Simulation summary

With r2SCAN molecular dynamics, we obtain for the recoil ejection of Cl from the surface of Si(111), with one H on each top Si atom, then modified (added HCl: 3.5 per nm²) (kick along the outward normal to the Cl atom, which has 1 Cl-Si bond to the surface and is outermost, 1.15 nm² cell at 0 K, one trajectory after a recoil of 4.271 eV, the departing fragment being the kicked atoms with any ligands that hung on them, less any that have broken away) a m_sph of the departing fragment at t = 10.65 fs of 0.00 μB, a m_sph of the departing fragment at t = 23.34 fs of 0.00 μB, a m_sph of the departing fragment at t = 38.74 fs of 0.00 μB, a m_sph of the departing fragment at t = 71.74 fs of 0.00 μB, a m_sph of the departing fragment at t = 124.54 fs of 0.08 μB and a m_sph of the departing fragment at t = 210.34 fs of 0.08 μB.
Calculations on the recoil ejection of HfCl from the surface of reconstructed clean m-HfO2(001) surface, subsequently with O exchanged for 2 Cl (2.8 per nm²) (kick along the outward normal to the group HfCl as a whole with ligands that it shared with its neighbours, which has 5 Hf-O, 1 Hf-Cl and 1 Cl-Hf bonds to the surface and whose Hf lies 3.62 Å below the highest atom, 1.06 nm² cell at 0 K, one trajectory after a recoil of 25.31 eV, the departing fragment being the kicked atoms with any ligands that hung on them, less any that have broken away) with r2SCAN molecular dynamics yield a m_sph of the departing fragment at t = 97.28 fs of 0.00 μB, a m_sph of the departing fragment at t = 116.19 fs of 0.00 μB, a m_sph of the departing fragment at t = 136.16 fs of 0.00 μB, a m_sph of the departing fragment at t = 160.57 fs of 0.00 μB, a m_sph of the departing fragment at t = 185.43 fs of 0.00 μB and a m_sph of the departing fragment at t = 217.41 fs of 0.01 μB.